First-principles data

Task: estimate the r²SCAN+rVV10 result for polar Pca2₁ ZrO2 containing Ba on 3.12% of cation sites together with compensating O-site vacancies on 1.56% of O sites (polar-phase (111) in-plane lattice, ε_∥ = -1%, this phase in its lowest-energy epitaxial orientation, single quasirandom Zr31BaO63 supercell).
Answer: volume per cation site 33.79 Å³ and mean in-plane stress (positive if tensile) -3.9 GPa

Task: estimate the r²SCAN+rVV10 result for AlN (wurtzite), Mg content 8.33% and Ti content 8.33% of cation sites ((0001) epitaxial film, +3% biaxial strain, alloy modeled by one Al40Mg4Ti4N48 SQS).
Answer: volume per cation site 22.08 Å³, c/a ratio 1.497, mean internal parameter u 0.3963 and mean in-plane stress (positive if tensile) 11.1 GPa

Q: What does r²SCAN+rVV10 give for polar Pca2₁ Hf0.5Zr0.5O2 containing Al on 6.25% of cation sites together with compensating O-site vacancies on 1.56% of O sites (film orientation (001), biaxial strain -2%, one Hf15Zr15Al2O63 SQS, switching path: uniform, via tetragonal)?
A: The volume per cation site (at the transition state) is 32.36 Å³ and the theoretical band gap (at the transition state) is 4.10 eV.

Q: What does r²SCAN+rVV10 give for polar o-HfO2 with 25% of the cations replaced by Ti (zero stress, single Hf24Ti8O64 SQS, homogeneous polarization switching via Pbcm, O ions crossing the cation planes)?
A: The volume per cation site (at the transition state) is 31.29 Å³ and the theoretical band gap (at the transition state) is 3.13 eV.

Task: estimate the r²SCAN+rVV10 result for o-HfO2 (Pca2₁, polar) ((101) film, +2% biaxial strain, homogeneous switching via Pbcm with O crossing the cation planes).
Answer: volume per cation site (at the transition state) 33.41 Å³ and theoretical band gap (at the transition state) 4.74 eV

Q: What does r²SCAN+rVV10 give for polar Pca2₁ ZrO2 containing Sr on 3.12% of cation sites together with compensating O-site vacancies on 1.56% of O sites (film orientation (111), biaxial strain 0%, one Zr31SrO63 SQS, switching path: uniform, via tetragonal)?
A: The volume per cation site (at the transition state) is 34.13 Å³ and the theoretical band gap (at the transition state) is 4.18 eV.

Q: What does r²SCAN+rVV10 give for zinc blende AlN doped with 8.33% Cr on the cation sites (zero stress, one Al44Cr4N48 special quasirandom structure (SQS))?
A: The volume per cation site is 20.98 Å³ and the net spin moment of the cell (from a start with parallel spins) is 12 μB.

Q: What does r²SCAN+rVV10 give for w-GaN:Gd with Gd at 25% of cation sites (zero stress, one Ga36Gd12N48 special quasirandom structure (SQS))?
A: The volume per cation site is 25.74 Å³, the c/a ratio is 1.585 and the mean internal parameter u is 0.3848.

Task: estimate the r²SCAN+rVV10 result for w-Al0.67Sc0.33N:Ga with Ga at 16.7% of cation sites ((0001) epitaxial film, +1% biaxial strain, alloy modeled by one Al24Sc16Ga8N48 SQS).
Answer: volume per cation site 23.54 Å³, c/a ratio 1.510, mean internal parameter u 0.3982 and mean in-plane stress (positive if tensile) 2.8 GPa

Task: estimate the r²SCAN+rVV10 result for indium and niobium co-doped tetragonal-phase HfO2 (P42/nmc), at 3.12% and 3.12% of cation sites, respectively (zero stress, one Hf30InNbO64 special quasirandom structure (SQS)).
Answer: volume per cation site 33.06 Å³

Q: What does r²SCAN+rVV10 give for wurtzite GaN with Sc on 8.33% of the cation sites ((0001) film at -2% biaxial strain, one quasi-random Ga44Sc4N48 cell)?
A: The volume per cation site is 22.44 Å³, the c/a ratio is 1.672, the mean internal parameter u is 0.3724 and the mean in-plane stress (positive if tensile) is -8.8 GPa.

Task: estimate the r²SCAN+rVV10 result for polar o-phase (Pca21) HfO2 containing uncompensated O vacancies at a site concentration of 1.56% ((111) film at +2% biaxial strain, Hf32O63 cell, lowest unconstrained path found for polarization reversal in 32 formula units) (remark: the saddle is unconfirmed).
Answer: volume per cation site (at the transition state) 33.46 Å³ and theoretical band gap (at the transition state) 2.05 eV

Q: What does r²SCAN+rVV10 give for tetragonal (P42/nmc) ZrO2 with Ge on 6.25% of the cation sites and uncompensated vacancies on 1.56% of the O sites (stress-free, one quasi-random Zr30Ge2O63 cell)?
A: The volume per cation site is 33.52 Å³.

Q: What does r²SCAN+rVV10 give for N-doped tetragonal (P42/nmc) Hf0.5Zr0.5O2 with N on 6.25% of anion sites and charge-compensating O vacancies on 3.12% of O sites (zero stress, one Hf16Zr16O58N4 special quasirandom structure (SQS))?
A: The volume per cation site is 33.18 Å³.

Task: estimate the r²SCAN+rVV10 result for polar o-Hf0.5Zr0.5O2 with 6.25% of the cations replaced by Ce (uniform cation-plane-crossing switching path through Pbcm (oxygen crosses), (111) film, ε_biax = +1%, one quasirandom Hf15Zr15Ce2O64 cell).
Answer: volume per cation site (at the transition state) 33.77 Å³ and theoretical band gap (at the transition state) 2.34 eV

Task: estimate the r²SCAN+rVV10 result for w-GaN:Dy with Dy at 8.33% of cation sites (zero pressure, single Ga44Dy4N48 SQS realization, lowest switching path found with all atoms free to move independently, 48 f.u.) (remark: 4f levels left out).
Answer: volume per cation site (at the transition state) 24.16 Å³, c/a ratio (at the transition state) 1.643 and theoretical band gap (at the transition state) 2.13 eV

Task: estimate the r²SCAN+rVV10 result for polar orthorhombic (Pca21) ZrO2 with Nb on 12.5% of the cation sites and compensating vacancies on 3.12% of the cation sites (stress-free, one quasi-random Zr27Nb4O64 cell).
Answer: volume per cation site 33.58 Å³ and mean polar displacement of the anions from their fluorite sites 0.296 Å

Q: What does r²SCAN+rVV10 give for wurtzite GaN with Sc on 41.7% of the cation sites, with the dopants filling adjacent basal planes in turn (stress-free, Ga28Sc20N48 cell, uniform polarization reversal through the layered hexagonal structure)?
A: The volume per cation site (at the transition state) is 23.91 Å³, the c/a ratio (at the transition state) is 1.281 and the theoretical band gap (at the transition state) is 2.20 eV.

Task: estimate the r²SCAN+rVV10 result for polar Pca2₁ Hf0.5Zr0.5O2 containing Gd on 6.25% of cation sites together with compensating O-site vacancies on 1.56% of O sites (film orientation (111), biaxial strain +2%, one Hf15Zr15Gd2O63 SQS, switching path: uniform, via tetragonal) (remark: the tetragonal structure is distorted; 4f levels left out).
Answer: volume per cation site (at the transition state) 34.48 Å³ and theoretical band gap (at the transition state) 4.06 eV

Task: estimate the r²SCAN+rVV10 result for polar orthorhombic (Pca2_1) HfO2, Y on 6.25% of cation sites, compensating O vacancies on 1.56% of O sites, uncompensated O vacancies on 3.12% of O sites (no applied stress, one quasirandom Hf30Y2O61 supercell, single-domain homogeneous reversal by way of the T phase (P4_2/nmc)) (remark: an electronic state is unsure).
Answer: volume per cation site (at the transition state) 33.35 Å³ and theoretical band gap (at the transition state) 1.11 eV

Task: estimate the r²SCAN+rVV10 result for polar o-ZrO2 with 6.25% of the cations replaced by Ti (film orientation (001), biaxial strain -2%, one Zr30Ti2O64 SQS, switching path: uniform, via tetragonal).
Answer: volume per cation site (at the transition state) 32.78 Å³ and theoretical band gap (at the transition state) 3.56 eV

Task: estimate the r²SCAN+rVV10 result for zinc blende AlN doped with 37.5% Sc on the cation sites (zero stress, one Al30Sc18N48 special quasirandom structure (SQS)).
Answer: volume per cation site 23.57 Å³

Q: What does r²SCAN+rVV10 give for polar Pca2₁ HfO2 containing La on 18.8% of cation sites together with compensating O-site vacancies on 4.69% of O sites (zero stress, one Hf26La6O61 special quasirandom structure (SQS)) (remark: the polar phase is strongly distorted)?
A: The volume per cation site is 35.15 Å³ and the mean polar displacement of the anions from their fluorite sites is 0.187 Å.

Q: What does r²SCAN+rVV10 give for polar o-phase (Pca21) Hf0.25Zr0.75O2 containing uncompensated O vacancies at a site concentration of 4.69% (zero stress, one Zr24Hf8O61 special quasirandom structure (SQS))?
A: The volume per cation site is 33.50 Å³ and the mean polar displacement of the anions from their fluorite sites is 0.315 Å.